First-principles data

Ca3GeO5 (P-43m, #215) by r2SCAN+rVV10 -> ΔH_f -2.8 eV per atom
PbHf2SiO8 (Cmm2, #35) by BEEF-vdW -> ΔH_f -2.5 eV per atom
Al3PAs2 (Imm2) by DFT-LDA -> ΔH_f -0.5 eV per atom
Ca3STe2 (P-3m1, #164) by MS-B86bl -> ΔH_f -1.8 eV per atom
GaAlZn4Sr2Ge2 (Amm2, #38) by PBEsol+D3(BJ) -> ΔH_f -0.4 eV per atom
Al2NiCo (P4/mmm, #123) by SevenNet-0 (machine-learned potential) -> ΔH_f -0.7 eV per atom
WCuS4 (P2/c, #13) by r²SCAN -> ΔH_f -0.3 eV per atom
SrBaSb (P4/nmm, #129) by WC -> ΔH_f -0.9 eV per atom
Ba2Ga3Si3In2 (C2, #5) by WC (remark: doubtful: it includes the strain energy of another functional's geometry) -> ΔH_f -0.3 eV per atom
Sc2CSe (P63/mmc, #194) by r2SCAN+D3(BJ)-ATM+SOC -> ΔH_f -1.5 eV per atom
VTa4MoC6 (P-3m1) by HSE -> ΔH_f -0.5 eV per atom
InSbTeO6 (P312, #149) by MACE-MPA-0 (machine-learned potential) -> ΔH_f -1.3 eV per atom